Simulation summary

[DD-r2SCAN] β-silicon carbide, Ge hopping between interstitial positions, path: the lowest for long-range travel, charge 0 (remark: a rival form or path lies close; not checked against measurements): lowest eigenvalue of the saddle-point elastic dipole tensor relative to the orientation-averaged ground state (positive for lattice expansion) = -21.4 eV, intermediate principal value of the saddle-point elastic dipole tensor relative to the orientation-averaged ground state (positive = expansive) = -10.4 eV, max. principal value of the migration dipole tensor, transition state minus orientational average of the ground state (> 0 for expansion) = 10.6 eV
[HSE06 on r2SCAN geometries] non-crystalline InGaZnO₄ formed by cooling at 3 kelvin per picosecond, In atom (bonded to 6 O at 2.09 to 2.63 Å), pristine structure from quench run 8 (remark: such values missed their lab check, which had only other elements; a learned potential made the glass): ¹¹⁵In NQCC (C_Q) = -259 MHz
[rev-vdW-DF2//r2SCAN+rVV10] clean tungsten (110) surface, reaction Mo(C6H6)2 → C12H11Mo* + H* (by C-H scission) at a full inhibitor layer of aniline (bound by aniline → C6H6N* + ½ H2; 2.0 per nm²), less one molecule per cell,, supercell area of 1.48 nm² (remark: not checked against measurements; a structure isn't fully relaxed): energy of the adsorbed products relative to the separated reactants = -4.35 eV
[LAK on r2SCAN geometries] amorphous In-Ga-Zn-O (In:Ga:Zn = 2:2:1), O atom (bonded to 2 In, 1 Ga and 1 Zn; 2.77 Å from the defect) at interstitial H (charge -1; as H on metal; nearest metals In at 1.8 Å, In at 2.0 Å, Ga at 2.8 Å, In at 3.1 Å and Zn at 3.2 Å) (remark: such values missed their lab check; a learned potential made the glass; usually not the lowest form at this charge): oxygen-17 quadrupolar coupling C_Q = 3.09 MHz
[ωB97M-V//ωB97X-D3(BJ)] gas-phase dissociation Hacnac⁻ → CH3C(O)CHC(CH3)NH⁻ + CH3, parent molecule: 4-methylamino-3-penten-2-one (remark: not checked against measurements; more diffuse functions might bind the anion more; the ion is at best metastable; a dipole-bound anion wouldn't show in this basis): E_diss at 0 K = 0.59 eV
[scalar-relativistic ωB97M-V] isolated neutral Zr–Ag diatomic system, state: lowest found, energy reference: free atoms (remark: not checked against measurements): interatomic potential at 2.2 Å = 0.088 eV, interatomic potential at 2.4 Å = -0.872 eV
[PBEsol ΔSCF on r2SCAN+rVV10 geometries] adsorbate-free Cu(111), Cl atom (bonded to 3 Cu of the surface) of the adsorbed product of the step HfCl4 → HfCl3* + Cl*, adsorbed at a surface density of 1.14 × 10¹⁴ per cm² (remark: its lab check passed, but had no case like this; the product may have lower forms): Cl 2p3/2 binding energy (referenced to the Fermi level, calibrated to one measured line) = 198.39 eV
[harmonic transition-state theory on optB88-vdW//rev-vdW-DF2] decomposition SiFN(CH₃)₂* → SiN(CH₃)₂* + F* over Si-terminated IrSi(011), indexed with b < a < c (remark: the same calculation in rev-vdW-DF2 missed its lab check on barriers): log10 of the forward rate constant in s⁻¹ at 200 °C = 4.5, log10 of the forward rate constant in s⁻¹ at 300 °C = 6.2, log10 of the forward rate constant in s⁻¹ at 400 °C = 7.3, log₁₀(k_−1/s⁻¹), reverse step, per site with θ = 1 for each reacting adsorbate, T = 300 °C = 9.1
[DFT-PBEsol] molybdenum (Im3̄m), Al on Mo's site at the ⟨100⟩ edge dislocation, slip vector ⟨100⟩ on (011), line sense along ⟨011⟩, one defect per 8.9 Å of dislocation length (remark: the same calculation in r2SCAN missed its lab check in other metals): Eb to the dislocation, positive if attractive = 0.80 eV
[ωB97M-V//ωB97X-D3(BJ)] reaction TiCl₄(g) + e⁻ → TiCl₃⁻(g) + Cl(g) (remark: not checked against measurements; unsure, as CCSD(T) disagrees): 0 K thermochemical limit for the reaction = 1.43 eV
[DFT-PBEsol] a 6-atom Sb cluster on bare α-Al2O3(0001), unreacted with the surface (remark: the same calculation in r2SCAN+rVV10 missed its lab check; the flat form isn't level): energy of the heaped or upright form less the flat-lying form = -0.71 eV
[DFT-r2SCAN] a-InGaO (In:Ga = 1:1), O atom (bonded to 1 In and 2 Ga; 2.83 Å from the defect) at an O vacancy holding one H (charge +1; as H on metal; the missing O was bonded to 1 In and 3 Ga; nearest metals Ga at 1.8 Å, In at 2.0 Å, Ga at 2.5 Å, Ga at 2.7 Å and Ga at 3.0 Å) (remark: such values missed their lab check; a learned potential made the glass): oxygen-17 quadrupolar coupling C_Q = 2.88 MHz, quadrupolar asymmetry parameter ηQ = 0.76
[PBE0-D3(BJ)/SMD//B3LYP-D4] wet-etch step in which aqueous HF cleaves the Si-H bond of SiGe (modeled as the cluster SiH₂(GeH₃)-H), associative attack at 1 molar etchant, with 3 more water molecules included explicitly (remark: this method missed its lab check; in ωB97M-V/SMD it lies below a neighboring minimum, so is no barrier from that side): first transition-state Gibbs energy referenced to infinitely separated reactants (silicon–fluorine bond formation and 2 hydrogen transfers, 25 °C) = 69.3 kJ/mol
[DFT-r2SCAN] diamond cubic silicon, complex formed by N at an interstitial site and N at a substitutional site, charge 0, C2 symmetry, local vibrational mode: the 3rd highest of 4, shared by the defect's N and N: mode kinetic energy fraction on the second of the defect's two N atoms = 0.40, mode kinetic energy fraction on one of the two defect N atoms = 0.35, fractional contribution to the mode kinetic energy from a Si neighbour 1.77 Å away from the N of the defect = 0.10, kinetic energy fraction of the mode localized on the larger contributor of the 2 Si neighbors at 1.79 Å from the defect N = 0.04, squared amplitude of the normalised mass-weighted eigenvector on a Si atom 1.79 Å from the defect N, smaller of 2 such values = 0.04, kinetic energy fraction of the mode localized on the larger contributor of the 2 Si neighbors at 1.82 Å from the defect N = 0.03
[DD-PBE0] molecular O₂ interstitial defect in amorphous InZnO (In/Zn = 1/2) (remark: a learned potential made the glass; not checked against measurements, and a related check on crystals missed): standard deviation over sites beside voids of the effective correlation energy U = 0.45 eV
[ωB97M-V//ωB97X-D3(BJ)] reaction AlH₂Br(g) + e⁻ → AlH₂⁻(g) + Br(g) (remark: not checked against measurements): 0 K thermochemical limit for the reaction = 3.32 eV
[RPBE//rev-vdW-DF2] the reaction RuF5* + Al* → RuF4* + AlF* on Al-terminated RuAl(100) (remark: the saddle is only one stage's, and another may be higher; DFT didn't follow the whole path): E_act vs. separately adsorbed reactants = 0.49 eV
[DFT (LDA)] polar orthorhombic HfO₂ (space group Pca2_1) with 6.25% of the cations replaced by La and 6.25% by Nb, (001) film, -2% epitaxial strain, one Hf₂₈La₂Nb₂O₆₄ SQS supercell (remark: not checked against measurements): calculated bandgap energy (counting any defect levels) = 3.09 eV
[PBEsol ΔSCF on r2SCAN+rVV10 geometries] gaseous triethylgallium (GaEt3), Ga atom (bonded to 3 C), in the isolated-molecule limit (remark: its lab check passed, but lacked some of these elements): shift in gallium 2p3/2 core-electron binding energy (ΔCEBE) from Ga bonded to 3 C in the free Ga(CH₃)₃ molecule = -0.41 eV
[r2SCAN-D4//ωB97X-D3(BJ)] the gas-phase ion-pair formation e⁻ + GaH2(SiMe3) → GaH2⁻ + SiMe3⁺ + e⁻ (remark: not checked against measurements): 0 K thermochemical limit for the reaction = 7.96 eV
[DFT-PBEsol] wurtzite AlN with As on 4.17% of the anion sites, stress-free, Al48N46As2 cell: static dielectric tensor component ε11 = ε22 at constant strain (3 ∥ c) = 8.78, clamped static relative permittivity along the c axis = 10.71
[ωB97M-V//ωB97X-D3(BJ)] reaction IrF₂Cl⁺(g) → IrF₂⁺(g) + Cl(g) (remark: not checked against measurements; a ground state's spin is unsure): E_diss at 0 K = 2.60 eV
[ωB97X-D3(BJ)] Pt(CH₂CHCH₂)₂ + HCl → Pt(CH₂CHCH₂)Cl + CH₃CHCH₂ TS (protolysis, gas phase), reaction path with 2S+1 = 1: length of the developing hydrogen–carbon bond = 1.34 angstrom, forming-bond H-C Mayer BO = 0.47
[rev-vdW-DF2] elementary step CH₃CN* + O* → CH₂CN* + OH* on Co(0001) (remark: not checked against measurements): energy change of the surface reaction, each species adsorbed on its own = 0.70 eV
[PBEsol on r2SCAN+rVV10 geometries] N-doped 180° (100) domain wall (N on the O site) in the polar orthorhombic Pca2_1 phase of Hf₀.₅Zr₀.₅O₂, with the tetragonal pattern reversed and the polar layers in register, cations ordered in planes that alternate along c, charge -1, defect at (0.25, 0.25, 0.25) of the non-polar parent's cell, 4-fold O site, one defect per 51 Å² of wall, wall moving with oxygen crossing the cation plane (remark: not checked against measurements): clean-wall barrier for an equal wall area = 0.116 eV
[PBEsol on rescaled r2SCAN geometries] VSi2 (P6222), free-standing 0.74 nm thick (10-10) film, 11 atomic layers, both faces Si-terminated and cut 0.64 Å above the next Si layer (remark: this method missed its lab check on elements' work functions): work function Φ = 4.37 eV
[r2SCAN+rVV10] lone Hf atom on a substrate-free pristine 1H-WS₂ single layer, adsorption site, 81-atom periodic sheet: HOMO energy referenced to vacuum at the atom-bearing face = -4.10 eV, E_LUMO − E_vac (atom side) = -3.78 eV
[rev-vdW-DF2] Al(Me-amd)(CH3)2 adsorbed on Rh(111), Me-amd: N,N'-dimethylacetamidinate (remark: some starts fell apart, so it may be short-lived): ΔE_ZPE upon adsorption = 0.05 eV, net Bader charge of the adsorbate = 0.60 e, adsorbate-induced work function change, one adsorbate per 1.01 nm² = -1.58 eV, highest harmonic vibrational frequency of the adsorbate = 3078 cm⁻¹
[transition-state theory with Eckart tunneling on PW6B95-D3(BJ)//ωB97X-D3(BJ)] homogeneous gas-phase protolytic reaction between Ga(C₂H₅)₃ and N₂H₄ producing Ga(NH₂NH)(C₂H₅)₂ and C₂H₆ (remark: the same calculation in ωB97M-V missed its lab check on rates): log10 k at 100 °C (high-pressure limit, k in cm³ molecule⁻¹ s⁻¹) = -22.9, log10 k at 200 °C (high-pressure limit, k in cm³ molecule⁻¹ s⁻¹) = -21.2, log10 k at 300 °C (high-pressure limit, k in cm³ molecule⁻¹ s⁻¹) = -20.1, log10 k at 400 °C (high-pressure limit, k in cm³ molecule⁻¹ s⁻¹) = -19.2
[ωB97X-D3(BJ)] gaseous BaI2⁺, doublet, rearranged, cation of: barium diiodide: minimum internuclear distance r_min(Ba–I) = 3.049 angstrom, iodine–barium–iodine angle = 62 degrees
[a collision-limit estimate on ωB97M-V//PBE0-D3(BJ)] gas-phase reaction [AlH2(OiPr)]2 → 2 AlH2(OiPr) (remark: not checked against measurements): upper bound on log10(k∞/s⁻¹) at 200 °C = -7.3, upper bound on log10(k∞/s⁻¹) at 300 °C = -2.4, upper bound on log10(k∞/s⁻¹) at 400 °C = 1.0
[r2SCAN with half a core hole] amorphous In-Ga-Zn-O (In:Ga:Zn = 1:1:2), O atom (neighbours Zn at 1.91 Å (which has 4 O), Zn at 1.93 Å (4 O), In at 2.09 Å (6 O)), defect-free quenched configuration #3, spectral broadening 1 eV, measured ZnO peak used as the energy calibration standard (remark: such values missed their lab check; a learned potential made the glass): O K-edge absorption threshold (taken at a cross-section of 0.25 Mb) = 531.66 eV, centre of gravity of the oxygen K-edge X-ray absorption spectrum over 528–548 eV = 538.30 eV, O K-edge XAS peak position (1st of 3 peaks) = 534.9 eV, O K-edge absorption peak energy (2nd of 3 peaks) = 537.0 eV, energy position of peak 3 of 3 in the O K-edge absorption spectrum = 539.8 eV